Calculated properties

crystal & space group & system & functional & result \\
\hline
Al5Sb3As2 & Cm, #8 & ε_biax = +1.5% in the (001) plane & BEEF-vdW & energy relative to the unstrained cell 3.806 meV/atom; mean in-plane stress, positive in tension 1.458 GPa \\
CdZnSe2 & R3m, #160 & ε_biax = +2% in the (0001) plane & Stillinger-Weber (force field) & energy relative to the unstrained cell 7.898 meV/atom; mean in-plane stress, positive in tension 2.482 GPa \\
B4N2PAs & R3m, #160 & +2.4% strain applied along the [11-20] axis & r2SCAN meta-GGA & energy relative to the unstrained cell 4.408 meV/atom; uniaxial stress, positive in tension 6.324 GPa \\
Zn6TiO8 & Fm-3m & -0.75% uniaxial strain along [111] & r2SCAN meta-GGA & energy relative to the unstrained cell 0.364 meV/atom; uniaxial stress, positive in tension -1.508 GPa \\
zincblende ZnS & - & -1% strain applied along the [001] axis & r2SCAN+D4 & energy relative to the unstrained cell 0.353 meV/atom; uniaxial stress, positive in tension -0.578 GPa \\
LuMoO4Br & P-1 & -1.6% uniaxial strain along [001] & r2SCAN meta-GGA & energy relative to the unstrained cell 1.470 meV/atom; uniaxial stress, positive in tension -1.708 GPa \\
ScAl3N4 & P3m1, #156 & ε_biax = -3% in the (0001) plane & r2SCAN meta-GGA & energy relative to the unstrained cell 26.35 meV/atom; mean in-plane stress, positive in tension -12.77 GPa \\
w-InN & - & -1.5% strain applied along the [1-100] axis & r2SCAN meta-GGA & energy relative to the unstrained cell 1.837 meV/atom; uniaxial stress, positive in tension -2.340 GPa \\
Ti2CSi & P63/mmc, #194 & ε_biax = +0.5% in the (0001) plane & HISS & energy relative to the unstrained cell 0.798 meV/atom; mean in-plane stress, positive in tension 1.995 GPa \\
CdBeSSe & Pmn21, #31 & ε_biax = +0.8% in the (001) plane & r2SCAN meta-GGA & energy relative to the unstrained cell 1.132 meV/atom; mean in-plane stress, positive in tension 1.072 GPa \\
W & Pm-3n & +1.5% biaxial strain in the (001) plane & PET-OMat-S (machine-learned potential) & energy relative to the unstrained cell 14.07 meV/atom; mean in-plane stress, positive in tension 8.935 GPa \\
rhombohedral perovskite LaAlO3 & - & ε_biax = -1.5% in the (0001) plane & r2SCAN+D3(BJ)-ATM & energy relative to the unstrained cell 7.301 meV/atom; mean in-plane stress, positive in tension -7.377 GPa \\
GaAl3N4 & Amm2, #38 & +1% strain applied along the [100] axis & DFT (PBEsol) & energy relative to the unstrained cell 0.968 meV/atom; uniaxial stress, positive in tension 2.945 GPa \\
infinite-layer SrCuO2 & P4/mmm & -0.8% biaxial strain in the (001) plane & PET-OMAD-S (machine-learned potential) & energy relative to the unstrained cell 1.830 meV/atom; mean in-plane stress, positive in tension -2.891 GPa \\
AgZnAsO4 & I-4, #82 & ε_biax = -0.75% in the (001) plane & DFT (PBEsol) & energy relative to the unstrained cell 0.353 meV/atom; mean in-plane stress, positive in tension -0.524 GPa \\
Mg3Zr2 & R-3m & +2% biaxial strain in the (0001) plane & EAM (force field) & energy relative to the unstrained cell 7.203 meV/atom; mean in-plane stress, positive in tension 2.376 GPa \\